First-principles data

We ran r2SCAN+rVV10 on r2SCAN geometries on one impact of a neutral 25 eV N atom on clean (-111) surface of monoclinic HfO2 (impacting along the normal, with in-plane distances of 0.80 Å from O (1.2 Å below the surface top) and 1.59 Å from Hf (1.2 Å below the surface top), at 0 K) (remark: not checked against measurements; one trajectory, not a mean) and found that its irreversible energy change: relaxed slab with the N and all ejecta at rest, over the untouched slab and the free projectile is -1.72 eV. We ran PBEsol on r2SCAN geometries on one impact of a neutral 25 eV N atom on bare Si(100), with buckled dimers (p(2×2)) (incident along the normal, on a line that passes 1.79 Å from Si at the top and 0.84 Å from Si 1.4 Å below the top, slab at 0 K) (remark: not checked against measurements; not converged with the k-mesh; one trajectory, not a mean) and found that its irreversible energy change: relaxed slab with the N and all ejecta at rest, over the untouched slab and the free projectile is -0.44 eV. We ran PBEsol on r2SCAN geometries on one impact of a neutral 50 eV Ar atom on amorphous SiO2 with free OH at a surface density of 1.4 groups/nm² (incident along the normal, aimed at a point 0.1 Å from the highest Si atom, on a line that passes 1.28 Å from O at the top and 1.96 Å from H 0.1 Å above the top, slab at 0 K) (remark: not checked against measurements; the slab is thin for this impact; one trajectory, not a mean; a learned potential made the glass) and found that its E_final − E_initial (relaxed slab + outgoing species at rest vs. untouched slab + free projectile) is 4.70 eV.